Relaxed structures from a DFT study of Zn on Al's site at the Al core of the 30° Shockley partial in AlAs (F-43m)

They can include metastable forms and reference structures, such as a clean host or a free molecule. Learned potentials proposed many of the starting structures, and made any amorphous part.

The defect in the dipole's cell (Al287As288Zn, charge -1), relaxed in r2SCAN:
576
Lattice="21.4726 -19.6914 0.9582 20.3661 19.6914 -0.876 0 0 16.0645" pbc="T T T"
As 12.512 9.422 -0.375
Al 14.849 10.236 -0.253
Al 28.768 10.234 -0.314
As 17.218 6.142 -0.205
As 24.186 6.13 -0.177
Al 26.499 6.944 -0.233
Al 19.543 6.952 -0.173
As 19.514 9.409 -0.186
As 26.464 9.403 -0.236
Al 21.835 10.223 -0.182
As 14.875 12.696 -0.226
Al 17.206 13.512 -0.152
Al 24.148 13.499 -0.177
Al 17.288 3.688 -0.139
Al 24.261 3.67 -0.12
As 21.835 12.683 -0.145
As 17.277 15.971 -0.062
As 24.171 15.959 -0.099
Al 15.239 0.417 0.038
Al 22.071 0.396 0.027
Al 19.605 16.805 -0.04
As 12.993 -0.459 0.126
Al 13.015 -2.923 0.28
Al 26.919 -2.873 0.251
As 29.346 -6.94 0.389
As 31.693 -3.593 0.373
Al 10.743 -6.309 0.465
Al 31.676 -6.045 0.466
As 10.778 -3.896 0.471
As 8.4 -7.013 0.593
Al 6.102 -2.898 0.712
Al 34.015 -2.831 0.82
As 6.15 -0.425 0.851
Al 3.91 0.447 0.958
As 41.279 -0.422 1.065
Al 38.973 0.406 1.131
As 34.2 -0.38 1.226
As 4.236 2.89 1.207
Al 6.595 3.693 1.272
As 6.654 6.152 1.373
Al 34.542 3.748 1.476
As 34.585 6.2 1.511
As 32.24 3.024 1.634
Al 9 6.947 1.553
Al 11.346 10.284 1.609
As 11.44 2.822 1.664
As 13.707 6.141 1.709
Al 29.954 7.005 1.657
As 29.937 9.454 1.676
As 9.597 -0.613 1.757
Al 13.764 3.683 1.784
Al 27.728 3.68 1.826
As 20.708 6.132 1.842
As 27.661 6.145 1.768
Al 23.027 6.945 1.831
Al 16.039 6.958 1.79
As 16.022 9.416 1.767
As 22.993 9.404 1.822
Al 18.35 10.231 1.82
Al 25.307 10.217 1.781
As 25.299 12.675 1.814
As 30.074 -0.445 1.901
As 18.458 2.861 1.891
As 25.422 2.855 1.891
Al 20.779 3.675 1.902
As 18.364 12.69 1.857
Al 20.686 13.51 1.873
Al 23.058 16.805 1.936
As 23.256 -0.423 2.036
Al 25.571 0.393 1.999
As 20.741 15.97 1.96
As 16.305 -0.415 2.101
Al 11.787 0.408 2.054
Al 18.61 0.408 2.053
As 18.758 -16.82 2.209
Al 21.07 -15.988 2.17
As 21.141 -13.528 2.247
Al 21.139 -6.148 2.25
As 21.077 -3.692 2.179
Al 16.438 -2.872 2.209
Al 23.4 -2.88 2.181
Al 16.525 -12.691 2.308
Al 23.463 -12.707 2.255
As 16.53 -10.234 2.332
As 23.487 -10.249 2.282
Al 18.844 -9.421 2.286
Al 25.815 -9.429 2.325
As 18.821 -6.964 2.268
As 25.807 -6.977 2.295
As 14.139 -3.706 2.308
As 28.102 -3.681 2.269
Zn 30.435 -2.853 2.321
Al 32.176 0.66 2.284
Al 14.18 -6.166 2.351
Al 28.129 -6.112 2.363
Al 9.564 -3.014 2.397
As 30.496 -10.27 2.468
Al 11.893 -9.453 2.465
As 11.879 -7.003 2.497
As 32.835 -6.936 2.514
Al 7.239 -6.206 2.613
Al 35.175 -6.149 2.729
As 7.254 -3.754 2.669
Al 7.5 0.419 2.737
As 35.233 -3.692 2.815
Al 37.581 -2.888 2.909
As 2.842 -0.421 2.975
Al 0.548 0.419 3.033
As 37.812 -0.431 3.115
Al 35.5 0.365 3.213
As 7.819 2.829 3.265
As 35.662 2.852 3.444
Al 33.43 6.993 3.54
Al 10.188 3.599 3.605
As 10.181 6.081 3.59
As 12.512 9.42 3.64
Al 31.138 3.817 3.672
As 31.101 6.256 3.662
Al 12.512 6.948 3.693
Al 28.779 10.244 3.699
As 14.944 2.858 3.831
As 28.882 2.861 3.825
As 17.212 6.134 3.812
As 24.192 6.134 3.837
Al 19.54 6.949 3.844
Al 26.503 6.956 3.781
As 19.516 9.408 3.829
As 26.47 9.416 3.78
Al 14.846 10.24 3.764
Al 21.837 10.226 3.834
As 14.867 12.703 3.791
Al 24.163 13.509 3.839
Al 29.005 0.371 3.922
As 21.949 2.856 3.918
Al 17.278 3.676 3.881
Al 24.261 3.673 3.891
As 21.847 12.688 3.869
Al 17.198 13.513 3.867
As 24.219 15.975 3.914
As 26.692 -0.427 4.041
Al 22.098 0.399 4.032
As 17.257 15.973 3.96
Al 19.585 16.803 3.979
As 19.795 -0.42 4.053
Al 15.084 0.41 4.076
As 22.222 -16.81 4.172
Al 17.594 -15.999 4.231
Al 24.551 -15.979 4.181
As 17.606 -3.696 4.213
As 24.567 -3.695 4.217
Al 19.915 -2.875 4.179
Al 26.903 -2.883 4.217
As 12.746 -0.427 4.19
As 17.666 -13.531 4.3
As 24.627 -13.52 4.266
Al 19.98 -12.707 4.263
Al 26.96 -12.7 4.33
As 19.999 -10.245 4.291
As 26.998 -10.238 4.345
Al 22.32 -9.426 4.286
As 15.353 -6.975 4.343
As 22.304 -6.968 4.267
Al 17.662 -6.153 4.278
Al 24.631 -6.15 4.286
Al 12.957 -2.882 4.301
As 13.068 -10.254 4.442
Al 15.373 -9.43 4.352
Al 29.333 -9.404 4.449
As 29.351 -6.934 4.39
As 31.729 -3.595 4.387
Al 10.688 -6.149 4.489
Al 31.688 -6.05 4.5
As 10.644 -3.656 4.501
As 8.394 -6.992 4.608
Al 6.174 -2.897 4.723
Al 34.065 -2.874 4.845
As 6.437 -0.43 4.817
Al 4.094 0.416 4.944
Al 32.275 0.654 4.876
As 41.212 -0.423 5.095
Al 38.911 0.41 5.164
As 4.267 2.872 5.214
As 34.417 -0.454 5.26
Al 6.613 3.682 5.271
As 6.663 6.144 5.377
Al 34.562 3.748 5.475
As 34.591 6.2 5.53
As 32.277 2.991 5.65
Al 9.004 6.945 5.562
Al 11.35 10.27 5.629
As 11.396 2.792 5.705
As 13.695 6.122 5.728
Al 29.948 7.013 5.686
As 29.934 9.46 5.696
Al 13.741 3.658 5.809
Al 27.715 3.685 5.813
As 27.656 6.149 5.783
Al 16.031 6.947 5.805
Al 23.028 6.944 5.845
As 16.019 9.408 5.78
As 22.992 9.402 5.838
Al 18.348 10.226 5.834
Al 25.306 10.213 5.799
As 25.293 12.669 5.835
As 30.269 -0.373 5.944
As 18.464 2.861 5.904
As 25.412 2.856 5.905
Al 20.783 3.674 5.916
As 20.71 6.132 5.857
As 18.367 12.686 5.868
Al 20.688 13.509 5.884
Al 23.063 16.81 5.937
Al 18.625 0.407 6.036
Al 25.537 0.395 6.025
As 20.746 15.971 5.964
As 16.325 -0.421 6.053
As 23.232 -0.425 6.065
As 18.744 -16.818 6.225
Al 21.06 -15.985 6.187
As 21.072 -3.693 6.205
Al 16.439 -2.877 6.209
Al 23.391 -2.88 6.202
As 21.138 -13.524 6.264
Al 16.529 -12.69 6.324
Al 23.46 -12.696 6.272
As 23.492 -10.237 6.297
Al 18.844 -9.421 6.305
Al 25.823 -9.416 6.341
As 18.819 -6.964 6.291
As 25.823 -6.957 6.309
Al 21.137 -6.15 6.269
As 14.14 -3.714 6.285
As 28.129 -3.663 6.273
Al 30.475 -2.808 6.298
Al 11.656 0.393 6.272
As 16.531 -10.233 6.354
Al 11.892 -9.457 6.448
As 11.882 -7.009 6.443
Al 14.184 -6.172 6.35
Al 28.159 -6.123 6.372
As 30.498 -10.273 6.48
As 32.842 -6.953 6.538
Al 7.234 -6.218 6.641
Al 9.536 -3.01 6.634
As 7.231 -3.77 6.723
Al 35.179 -6.157 6.76
As 35.238 -3.698 6.868
Al 37.58 -2.881 6.942
As 2.871 -0.414 6.919
Al 0.569 0.42 7.001
Al 7.367 0.444 6.96
As 37.766 -0.42 7.175
As 9.539 -0.604 7.256
Al 35.458 0.428 7.297
As 7.78 2.863 7.303
As 35.662 2.889 7.472
Al 10.165 3.616 7.636
As 10.173 6.092 7.609
Al 33.424 7 7.554
Al 31.122 3.752 7.661
As 31.11 6.208 7.667
Al 12.509 6.946 7.712
As 12.516 9.416 7.66
Al 28.768 10.234 7.718
As 14.966 2.859 7.843
As 28.853 2.88 7.827
As 17.218 6.142 7.827
Al 26.498 6.945 7.8
As 19.514 9.409 7.845
As 26.463 9.403 7.798
Al 14.852 10.231 7.781
Al 21.835 10.223 7.85
As 14.881 12.691 7.808
Al 29.036 0.424 7.899
As 21.945 2.854 7.938
Al 17.288 3.687 7.893
Al 24.26 3.67 7.91
As 24.185 6.13 7.855
Al 19.543 6.952 7.858
As 21.835 12.682 7.886
Al 17.211 13.51 7.881
Al 24.148 13.499 7.855
As 24.172 15.959 7.932
As 26.729 -0.414 8.028
As 17.281 15.97 7.972
Al 19.609 16.806 7.993
As 19.758 -0.417 8.078
Al 15.239 0.417 8.069
Al 22.071 0.397 8.058
As 22.228 -16.81 8.178
Al 24.558 -15.981 8.184
As 17.587 -3.69 8.232
As 24.587 -3.689 8.225
Al 19.9 -2.872 8.198
Al 26.919 -2.865 8.245
As 12.993 -0.459 8.158
Al 17.603 -15.991 8.254
As 17.669 -13.526 8.319
As 24.63 -13.522 8.273
Al 19.982 -12.704 8.281
Al 26.965 -12.711 8.339
As 20.005 -10.243 8.308
Al 22.325 -9.423 8.304
As 22.313 -6.964 8.282
Al 17.65 -6.149 8.296
Al 24.64 -6.147 8.302
Al 13.014 -2.923 8.312
As 26.998 -10.246 8.359
Al 15.362 -9.426 8.37
As 15.336 -6.967 8.362
As 29.344 -6.947 8.413
As 31.693 -3.597 8.409
As 13.047 -10.233 8.458
Al 29.333 -9.42 8.465
Al 10.743 -6.309 8.497
Al 31.677 -6.078 8.507
As 10.778 -3.896 8.503
As 8.4 -7.014 8.625
Al 6.102 -2.898 8.743
Al 34.045 -2.826 8.863
As 6.15 -0.425 8.883
Al 3.91 0.447 8.99
As 41.28 -0.422 9.098
Al 38.976 0.408 9.161
As 4.236 2.89 9.239
As 34.212 -0.379 9.259
Al 6.595 3.693 9.304
As 6.654 6.152 9.405
Al 34.542 3.743 9.508
As 34.583 6.196 9.544
Al 9 6.943 9.586
Al 11.349 10.271 9.643
As 11.44 2.821 9.697
As 32.235 3.017 9.665
As 13.709 6.137 9.741
Al 29.954 7.003 9.688
As 29.937 9.452 9.708
As 9.597 -0.613 9.789
Al 13.765 3.681 9.816
As 27.661 6.14 9.8
Al 16.041 6.955 9.823
As 16.025 9.413 9.8
Al 25.306 10.218 9.814
As 25.298 12.676 9.846
As 30.078 -0.431 9.947
As 18.457 2.861 9.923
As 25.42 2.855 9.923
Al 20.778 3.675 9.934
Al 27.727 3.675 9.856
As 20.707 6.133 9.874
Al 23.026 6.946 9.863
As 22.992 9.404 9.854
Al 18.352 10.229 9.853
As 18.368 12.688 9.89
Al 20.689 13.509 9.906
Al 25.567 0.396 10.033
As 20.745 15.97 9.992
Al 23.061 16.805 9.968
As 16.304 -0.415 10.133
As 23.256 -0.422 10.068
Al 11.786 0.407 10.086
Al 18.609 0.408 10.085
As 18.759 -16.818 10.24
Al 21.071 -15.986 10.202
As 21.081 -3.691 10.212
Al 16.436 -2.872 10.242
Al 23.403 -2.877 10.214
As 21.143 -13.526 10.279
Al 16.524 -12.693 10.34
Al 23.465 -12.704 10.287
As 23.492 -10.244 10.314
Al 18.844 -9.422 10.318
As 18.822 -6.964 10.3
As 25.814 -6.967 10.328
Al 21.141 -6.148 10.282
As 14.137 -3.706 10.34
As 28.099 -3.686 10.303
Al 30.428 -2.833 10.344
Al 32.21 0.662 10.338
As 16.53 -10.236 10.364
Al 25.821 -9.425 10.357
Al 14.179 -6.167 10.383
Al 28.146 -6.142 10.399
Al 9.564 -3.014 10.429
As 30.497 -10.273 10.501
Al 11.892 -9.454 10.497
As 11.878 -7.004 10.529
As 32.842 -6.945 10.55
Al 7.239 -6.205 10.645
As 7.254 -3.753 10.701
Al 35.185 -6.157 10.763
Al 7.5 0.419 10.769
As 35.242 -3.698 10.854
Al 37.593 -2.888 10.945
As 2.843 -0.421 11.007
As 37.818 -0.431 11.148
Al 0.549 0.42 11.066
Al 35.512 0.368 11.25
As 7.818 2.828 11.297
As 35.664 2.854 11.477
Al 10.188 3.597 11.638
As 10.182 6.079 11.624
Al 33.43 6.991 11.573
Al 31.142 3.817 11.707
As 31.1 6.254 11.694
Al 12.513 6.942 11.726
As 12.516 9.414 11.673
Al 28.778 10.244 11.73
As 17.212 6.133 11.845
Al 26.502 6.957 11.811
As 26.47 9.416 11.81
Al 14.849 10.236 11.796
As 14.871 12.699 11.825
As 14.944 2.857 11.864
As 28.885 2.856 11.855
Al 17.278 3.676 11.914
Al 24.259 3.673 11.925
As 24.191 6.134 11.869
Al 19.54 6.948 11.877
As 19.516 9.408 11.863
Al 21.837 10.226 11.867
As 21.847 12.688 11.902
Al 17.203 13.511 11.899
Al 24.163 13.51 11.871
As 24.219 15.976 11.947
Al 28.996 0.372 12
As 21.948 2.857 11.95
As 17.265 15.971 11.993
Al 19.591 16.803 12.011
As 19.794 -0.42 12.085
As 26.688 -0.424 12.077
Al 15.084 0.41 12.109
Al 22.096 0.4 12.066
As 22.222 -16.809 12.204
Al 24.551 -15.979 12.213
As 17.606 -3.696 12.245
As 24.578 -3.695 12.246
Al 19.914 -2.875 12.211
As 12.746 -0.427 12.223
Al 17.597 -15.997 12.263
As 17.667 -13.53 12.333
As 24.627 -13.52 12.298
Al 19.981 -12.706 12.295
As 20.001 -10.244 12.323
Al 22.322 -9.425 12.319
As 22.307 -6.966 12.299
Al 17.662 -6.153 12.31
Al 24.635 -6.151 12.324
Al 12.956 -2.882 12.333
Al 26.908 -2.872 12.288
Al 26.96 -12.701 12.362
As 26.997 -10.238 12.379
Al 15.373 -9.431 12.385
As 15.353 -6.975 12.374
As 29.347 -6.942 12.433
As 31.704 -3.585 12.417
As 13.068 -10.255 12.474
Al 29.334 -9.414 12.485
Al 10.688 -6.149 12.521
Al 31.68 -6.072 12.526
As 10.644 -3.657 12.534
As 8.393 -6.992 12.64
Al 6.174 -2.897 12.755
As 6.437 -0.43 12.849
Al 34.081 -2.857 12.87
Al 32.273 0.659 12.93
Al 4.094 0.416 12.976
As 41.214 -0.423 13.127
Al 38.914 0.411 13.2
As 4.267 2.873 13.246
As 34.42 -0.445 13.294
Al 6.613 3.682 13.304
As 6.663 6.144 13.409
Al 34.565 3.748 13.511
As 34.592 6.2 13.563
Al 9.004 6.944 13.596
As 11.396 2.792 13.738
As 32.278 2.996 13.688
Al 29.948 7.015 13.718
As 29.934 9.461 13.727
Al 11.349 10.272 13.655
Al 13.741 3.658 13.842
Al 27.714 3.687 13.846
As 13.695 6.122 13.762
As 27.655 6.15 13.811
Al 16.031 6.947 13.838
As 16.019 9.408 13.814
Al 25.306 10.213 13.831
As 18.464 2.861 13.937
As 25.411 2.856 13.936
Al 20.783 3.674 13.95
As 20.71 6.132 13.89
Al 23.028 6.944 13.878
As 22.992 9.402 13.87
Al 18.348 10.226 13.867
As 18.367 12.686 13.902
As 25.294 12.669 13.868
Al 20.689 13.509 13.917
As 30.27 -0.367 13.997
As 20.748 15.97 13.998
Al 23.064 16.81 13.97
As 16.325 -0.421 14.086
As 23.23 -0.425 14.096
Al 18.624 0.407 14.069
Al 25.534 0.395 14.072
Al 21.061 -15.985 14.22
As 21.073 -3.693 14.233
Al 16.439 -2.877 14.241
Al 23.393 -2.88 14.236
As 18.744 -16.817 14.258
As 21.138 -13.524 14.296
Al 23.46 -12.696 14.305
As 23.493 -10.237 14.33
Al 18.844 -9.421 14.337
As 18.819 -6.963 14.322
As 25.823 -6.956 14.346
Al 21.138 -6.15 14.302
As 14.14 -3.714 14.317
As 28.13 -3.659 14.324
Al 11.656 0.393 14.305
Al 16.53 -12.689 14.356
As 16.531 -10.233 14.386
Al 25.823 -9.416 14.377
Al 14.184 -6.172 14.382
Al 28.158 -6.121 14.422
Al 30.476 -2.803 14.383
As 30.497 -10.273 14.515
Al 11.892 -9.457 14.48
As 11.881 -7.008 14.475
As 32.839 -6.951 14.564
Al 7.234 -6.218 14.673
Al 9.536 -3.01 14.667
Al 35.177 -6.153 14.787
As 7.231 -3.77 14.756
As 35.237 -3.695 14.893
Al 37.579 -2.881 14.969
As 2.871 -0.414 14.952
Al 0.57 0.42 15.035
Al 7.367 0.444 14.992
As 37.766 -0.421 15.206
As 9.539 -0.604 15.289
Al 35.458 0.425 15.345
As 7.78 2.863 15.335
As 35.663 2.889 15.506
As 10.173 6.093 15.642
Al 33.424 7.002 15.587
Al 10.165 3.617 15.668
Al 31.119 3.758 15.702
As 31.11 6.213 15.699
Al 12.508 6.951 15.743
As 14.966 2.86 15.877
As 28.849 2.892 15.855
Al 29.041 0.439 15.971
As 21.946 2.854 15.97
As 19.758 -0.417 16.11
As 26.731 -0.416 16.061
As 22.228 -16.811 16.211
Al 24.558 -15.981 16.216
Al 19.901 -2.873 16.228
Al 17.603 -15.991 16.288
As 24.63 -13.523 16.305
Al 19.982 -12.704 16.314
As 20.004 -10.243 16.34
Al 22.324 -9.423 16.337
As 22.31 -6.966 16.314
Al 17.65 -6.149 16.328
Al 24.636 -6.145 16.34
As 17.588 -3.69 16.263
As 24.581 -3.688 16.254
As 17.67 -13.526 16.352
Al 26.965 -12.711 16.371
As 26.998 -10.246 16.393
Al 15.362 -9.425 16.402
As 15.337 -6.966 16.394
As 13.048 -10.231 16.49
Al 29.332 -9.409 16.499
